YScAl2O6 in R32 / RPBE (remark: doubtful: the cell and its end members may not have kept one structure) / enthalpy of mixing ΔH_mix from the R-3c end members YAlO3 and ScAlO3: 13.19 meV per atom